Computed values

According to r2SCAN molecular dynamics, a recoiling Ga atom in hexagonal gallium nitride (GaN) (P63mc, hexagonal) (wurtzite structure, bonded to 4 N, 192-atom cell at 0 K, kicked about 3° off [000-1], 69° from pointing at a bonded neighbour, on a line that passes 0.2 Å from the N atom 3.2 Å ahead, one trajectory after a recoil of 51.4 eV) has a time at which the potential energy reaches its maximum of 122.2 fs, a PKA displacement at the potential energy maximum of 2.78 Å, a minimum Ga–Ga distance reached in the cell of 1.92 Å, a shortest Ga-N interatomic distance in the supercell during the trajectory of 1.21 Å and a minimum N–N distance reached in the cell of 1.06 Å.